Computed values

At the r2SCAN+rVV10 level, a t-Hf0.5Zr0.5O2 (110) slab in vacuum (P42/nmc, 6 cation layers) (indexed on a 3.6 × 3.6 × 5.2 Å cell, Hf and Zr in alternate planes, with 1 × (O replaced by 2 Cl) on each face per 26 Å² cell) (remark: not checked against measurements; the film left that phase as it relaxed, and what it became depends on the search) shows a separation of cation layers 1 and 2 (layer 1 outermost, mean of the two faces) of 2.344 angstrom, a separation of cation layers 2 and 3 (layer 1 outermost, mean of the two faces) of 2.712 angstrom and a separation of cation layers 3 and 4 (layer 1 outermost, mean of the two faces) of 2.354 angstrom.